Simulation summary

Pd4Ni2Ge3 (space group Amm2)
functional: optB88-vdW
density of states within about 0.4 eV of the Fermi level: 0.336 states/eV per atom

GaAl2PAs2 (space group Imm2), (010) surface, 6.0 Å film
functional: revPBE+D3(BJ)
ionization energy: 5.24 eV

Sc2Pt3Si2 (space group Pbam)
functional: DFT-PBE
density of states within about 0.4 eV of the Fermi level: 0.221 states/eV per atom

FeCo2, (0001) film, about 12 Å thick ({111} on the underlying cubic axes), with Pt for the outermost Co
functional: DFT (LDA)
magnetic moment: 1.52 μB per atom

cobalt nickel silicide (CoNiSi4) (space group P4/mmm, no. 123)
functional: DFT-PBEsol
lattice constant a: 3.772 Å
lattice constant c: 5.334 Å

magnesium gallium aluminum oxide (Mg3GaAlO6) (space group R3m, no. 160), O-site F (site 4 of 6), substituted fraction x = 1/24
functional: DFT-r2SCAN
theoretical gap between filled and empty levels: 0.000 eV

Be3Mn intermetallic (space group Pm-3m, no. 221), (1 1 1) surface, thickness t = 11.2 Å
functional: DFT-r2SCAN
remark: doubtful
work function: 4.93 eV

NbW4 intermetallic (space group I4/mmm, no. 139), neutral W vacancy (next to 4 Nb and 4 W), 25-atom simulation cell
functional: DFT-PBEsol
density of states within about 0.4 eV of the Fermi level: 0.545 states/eV per atom

BiSb5Se9, two-dimensional (2D) nanosheet
functional: DFT-PBEsol
ionization energy: 5.48 eV

Te (space group Cmmm, no. 65), (1 0 0) surface, thickness t = 9.0 Å
functional: DFT-PBEsol
surface energy: 0.36 J/m²

Co, (0001)-cut slab, ≈14 Å thick, Co → Fe substitution at the outermost Co sites
functional: vdW-DF-C09
density of states within about 0.2 eV of the Fermi level: 1.107 states/eV per atom
spin polarisation near the Fermi level: -58.75 %
largest spin moment on one atom: 2.553 μB

WVS4 (space group Pmmn), sheet, 1 layer
functional: PBE+SOC
work function: 5.85 eV